Simulation summary

We ran DFT-LDA on a Sb substitutional on Pb (Sb_Pb) (site 7 of 9) in Pb₅Ge₃O₁₁ (space group P3) (1 in 15) (remark: doubtful) and found that its total spin magnetic moment of the cell is 0.328 μB and its maximum local spin moment is 0.035 μB.
When a neutral vacancy on the P sublattice (V_P) (next to 4 In) in In₃GaP₃As (space group P3m1) (32-atom cell) is calculated with DFT (PBEsol) (remark: doubtful), the total spin magnetic moment of the cell is 0.427 μB and the maximum local spin moment is 0.031 μB.
We ran DFT (PBEsol) on neutral antisite Sn on the Fe sublattice (Sn_Fe) (next to 8 Fe and 3 Sn) in Fe₅Sn (space group P-3m1) (36-atom cell) (remark: doubtful) and found that its total spin magnetic moment of the cell is 64.49 μB.
When a Nb substitutional on Pt (Nb_Pt) in Sr₃CuPtO₆ (space group C2/c) (1 in 4) is calculated with optPBE-vdW (remark: not the ground state), the total spin magnetic moment of the cell is 3 μB and the maximum local spin moment is 0.502 μB.
We ran SCAN+rVV10 on a Hf substitutional on Nb (Hf_Nb) in Sr₂NbN₃ (space group C2/c) (1 in 4) and found that its total spin magnetic moment of the cell is 1.001 μB and its maximum local spin moment is 0.458 μB.
When a neutral vacancy on the Zn sublattice (V_Zn) in Zn₂SnSe₄ (space group P-42m) (28-atom cell) is calculated with r2SCAN meta-GGA, the total spin magnetic moment of the cell is 2 μB and the maximum local spin moment is 0.318 μB.
We ran BEEF-vdW on Mo substituting for Zr in ZrSiO4 (space group I41/amd) (1 in 6) and found that its total spin magnetic moment of the cell is 1.999 μB and its maximum local spin moment is 1.671 μB.
When a Ti substitutional on vanadium (Ti_V) in K₂H₂VOF₅ (space group C2/c) (1 in 4) is calculated with r2SCAN meta-GGA, the total spin magnetic moment of the cell is 7 μB and the maximum local spin moment is 1.650 μB.
We ran PBEsol+D3(BJ) on a neutral Br vacancy in Li2ClBr (space group P-4m2) (32-atom cell) and found that its total spin magnetic moment of the cell is 1 μB and its maximum local spin moment is 0.211 μB.
When a Pb substitutional on Al (Pb_Al) in Ca₃Al₃Si₂NbO₁₄ (space group P321) (1 in 6) is calculated with mTASK, the total spin magnetic moment of the cell is 1 μB and the maximum local spin moment is 0.285 μB.
We ran r2SCAN meta-GGA on a S substitutional on Cl (S_Cl) in LiAgCl₂ (space group I-42d) (1 in 16) and found that its total spin magnetic moment of the cell is 1 μB and its maximum local spin moment is 0.401 μB.
We ran r2SCAN meta-GGA on a P substitutional on Cu (P_Cu) in spinel GeCu₂O₄ (1 in 8) (remark: doubtful: the moment doesn't fit the electron count, so bands are partly filled on this k-mesh) and found that its total spin magnetic moment of the cell is 0.608 μB and its maximum local spin moment is 0.607 μB.
We ran DFT-LDA on an Y substitutional on Ti (Y_Ti) in inverse perovskite Ti₃InN (1 in 24) (remark: doubtful) and found that its total spin magnetic moment of the cell is 0.011 μB and its maximum local spin moment is 0.001 μB.
When Mn substituting for Ag (site 1 of 2) in Ag2TeS3 (space group Cc) (1 in 12) is calculated with vdW-DF-cx, the total spin magnetic moment of the cell is 4 μB and the maximum local spin moment is 4.293 μB.
We ran r2SCAN meta-GGA on a N substitutional on O (N_O) (site 3 of 4) in Bi₂GeO₅ (space group Cm) (1 in 20) and found that its total spin magnetic moment of the cell is 1 μB and its maximum local spin moment is 0.437 μB.
We ran DFT (PBEsol) on a Mn substitutional on Sn (Mn_Sn) in Sr₂SnO₄ (space group P4₂/ncm) (1 in 4) and found that its total spin magnetic moment of the cell is 3 μB and its maximum local spin moment is 2.506 μB.